With r²SCANh, we obtain for In2GeTe (#122) a volume of 32 Å^3/atom.